Computed values

Q: What does HSE06 give for cubic titanium orthosilicate (space group F-43m)?
A: The lowest ω_opt(Γ) (< 0 if imaginary) is 32.63 cm-1.